{"compound": "sublimation of crystalline CdCl₂ as intact molecules", "system": "layered structure, space group R-3m, 1 formula unit per primitive cell", "method": "r2SCAN+rVV10//rev-vdW-DF2", "remark": "the same calculation in rev-vdW-DF2 missed its lab check on differences between like compounds", "vibrationless sublimation energy Δ_subE at 0 K [kJ/mol]": 195.3, "enthalpy of sublimation at 298 K [kJ/mol]": 191.8}
{"compound": "solid Mo(C5H4tBu)2(S2)", "system": "P21/c molecular crystal with 4 formula units in the primitive unit cell", "method": "rev-vdW-DF2", "remark": "this method missed its lab check on differences between like compounds; this functional's sublimation energies depend on the pseudopotentials", "vibrationless sublimation energy Δ_subE at 0 K [kJ/mol]": 144.1, "heat of sublimation at 298 K (approximated as static energy − 2RT) [kJ/mol]": 139.2, "static sublimation energy without molecular relaxation [kJ/mol]": 149.7, "single-molecule energy change on optimisation in vacuo from the solid-state geometry [kJ/mol]": -5.5}
{"compound": "solid Cu(C7H10)(C5F7O2) (C7H10 has SMILES C=C(C)C#CCC, C5F7O2 has SMILES O=C(C(F)=C([O-])C(F)(F)F)C(F)(F)F)", "system": "P21/c molecular crystal with 4 formula units in the primitive unit cell", "method": "PBE0-D4//rev-vdW-DF2", "remark": "the same calculation in rev-vdW-DF2 missed its lab check on differences between like compounds", "vibrationless sublimation energy Δ_subE at 0 K [kJ/mol]": 102.7, "enthalpy of sublimation at 298 K [kJ/mol]": 97.7, "D4 contribution to ΔE_sub (static) [kJ/mol]": 109.5}
{"compound": "solid Mo(C5H12N2S)(CO)5 (C5H12N2S has SMILES CN(C)C(=S)N(C)C)", "system": "P21/c molecular crystal with 4 formula units in the primitive unit cell", "method": "r2SCAN-D4//rev-vdW-DF2", "remark": "the same calculation in rev-vdW-DF2 missed its lab check on differences between like compounds", "vibrationless sublimation energy Δ_subE at 0 K [kJ/mol]": 123.3, "enthalpy of sublimation at 298 K [kJ/mol]": 117.9, "D4 contribution to ΔE_sub (static) [kJ/mol]": 65.6}
{"compound": "solid Cu(C7H10)(tfac) (C7H10 has SMILES C=C(C)C#CCC)", "system": "P1̄ molecular crystal with 2 formula units in the primitive unit cell", "method": "r2SCAN+rVV10//rev-vdW-DF2", "remark": "the same calculation in rev-vdW-DF2 missed its lab check on differences between like compounds", "vibrationless sublimation energy Δ_subE at 0 K [kJ/mol]": 131.7, "enthalpy of sublimation at 298 K [kJ/mol]": 127.0}
{"compound": "solid Ga(hmds)2(C7H13N)H (C7H13N has SMILES C1CN2CCC1CC2)", "system": "P1̄ molecular crystal with 2 formula units in the primitive unit cell", "method": "PBE0-D4//rev-vdW-DF2", "remark": "the same calculation in rev-vdW-DF2 missed its lab check on differences between like compounds", "vibrationless sublimation energy Δ_subE at 0 K [kJ/mol]": 127.9, "heat of sublimation at 298 K (approximated as static energy − 2RT) [kJ/mol]": 123.0, "D4 contribution to ΔE_sub (static) [kJ/mol]": 140.6}
{"compound": "solid W(acac)(OMe)3O", "system": "P21/c molecular crystal with 4 formula units in the primitive unit cell", "method": "r2SCAN+rVV10//rev-vdW-DF2", "remark": "the same calculation in rev-vdW-DF2 missed its lab check on differences between like compounds", "vibrationless sublimation energy Δ_subE at 0 K [kJ/mol]": 134.3, "enthalpy of sublimation at 298 K [kJ/mol]": 129.1}
{"compound": "solid Ca(C9H19N4)2 (C9H19N4 has SMILES CC(=CC(C)=NN(C)C)[N-]N(C)C)", "system": "P21/c molecular crystal with 4 formula units in the primitive unit cell", "method": "PBE0-D4//rev-vdW-DF2", "remark": "the same calculation in rev-vdW-DF2 missed its lab check on differences between like compounds", "vibrationless sublimation energy Δ_subE at 0 K [kJ/mol]": 121.4, "heat of sublimation at 298 K (approximated as static energy − 2RT) [kJ/mol]": 116.5, "D4 contribution to ΔE_sub (static) [kJ/mol]": 143.6}